DFT results

formula, system, theory, remark, soft-mode frequency ωs in the a direction [cm^-1], soft phonon frequency for polarization along b [cm^-1], frequency of the c-polarised soft phonon [cm^-1], soft-mode fraction of the ionic dielectric constant along a, ratio of the soft-mode dielectric strength to the ionic permittivity along b, soft-mode share of the c-axis lattice permittivity
TiO2 in its anatase form, "(100) film at 0% biaxial strain, space group I41/amd, the ideal anatase cell's axes", DFT (PBEsol), the same calculation in r2SCAN+rVV10 missed its lab check; r2SCAN+rVV10 missed a lab check of how strain shifts anatase's soft mode, 226, 226, 326, 0.82, 0.82, 1